formula & space group & system & theory & remark & highest phonon wavenumber at q = 0 (without LO–TO splitting) [cm^-1] \\
\hline
C14H14N4O6 & P-1 & +3% uniaxial strain along [100] & r²SCAN+D3(BJ) & without LO-TO splitting & 3457 \\
SrTiNiAs2 & I-4m2 & - & MACE-MPA-0 (machine-learned potential) & without LO-TO splitting & 252 \\